Simulation summary

## amorphous phase of In-Ga-Zn-O with 2:1:3 cation stoichiometry, O atom (of a hydroxyl; neighbours Ga at 1.88 Å (which has 3 O), Ga at 1.96 Å (5 O); H at 0.987 Å; 0.99 Å from the defect) at interstitial H (charge -1; as a hydroxyl; nearest metals Zn at 2.4 Å, Ga at 2.5 Å, Ga at 2.5 Å, Ga at 2.6 Å and Zn at 3.3 Å)
DFT-r2SCAN results
remark: not checked against measurements; a learned potential made the glass; metals trap two of the electrons, and in HSE06 such forms are almost never as stable as charge +1; includes a lasting rearrangement of the glass; without the cell's charged background, about 0.2 eV higher per unit of positive charge; with the core hole its sign may differ
initial-state oxygen 1s core-electron binding energy minus its mean value in the film without defects: -0.05 eV
defect-induced initial-state shift in the O 1s binding energy of the same atom: -0.11 eV

## non-crystalline AlF3, ligand transfer F* + BCl3 → Cl* + BFCl2, which hands Cl to a top Al atom (originally bonded to 5 F), 1.39 nm² slab cell
RPBE//r²SCAN+rVV10 results
remark: not checked against measurements; one site of one small amorphous model
adsorption energy before reaction (negative if bound): 0.10 eV
reaction energy at infinite separation of both reactants and products: -0.21 eV
energy of the adsorbed products relative to the separated reactants, before desorption: -0.14 eV
E_des of the gaseous product: -0.07 eV